Crystal, System, Method, Remark, Result
reactant complex of the gas-phase reaction Ru(C2H5)Cp(CO) + HOSiH2OSiH2OH → RuH(OSiH2OSiH2OH)(C2H5)Cp(CO), singlet; second reactant: a molecular model of a pair of neighbouring silanols; surface modeled: silica, PBE0-D3(BJ)//ωB97X-D3(BJ), not checked against measurements, enthalpy at 298 K relative to the separated reactants -46.5 kJ/mol
adsorbed cyclo-CCCH2CHCHCHCHCH on the (111) surface of copper, -, rev-vdW-DF2, -, net Bader charge on the adsorbate -0.69 e; work function change on adsorption (one adsorbate per 0.9 nm²) -0.97 eV; highest harmonic wavenumber of the adsorbate 3048 cm-1